{"formula": "Co", "sg": "P63/mmc", "case": "Ir on Co's site at the basal ⟨a⟩ edge dislocation, Burgers vector 1/3⟨11-20⟩, line along ⟨1-100⟩, glide plane (0001), one defect per 8.7 Å of line", "xc": "RPBE", "distance from Ir to its nearest atom (in the bulk) [Å]": 2.54, "Löwdin charge of Ir (in the bulk) [e]": -0.15, "Hirshfeld moment of Ir (in the bulk) [μB]": 0.48}